First-principles data

1. BaY3Ru (P6_3/mmc), (10-10) surface plane, film thickness 20.2 Å: HSE06 calculated E_gap 0.00 eV
2. Cd4HgS3Te2 (Cm), (010) surface plane, film thickness 6.5 Å: HSE06 calculated E_gap 2.27 eV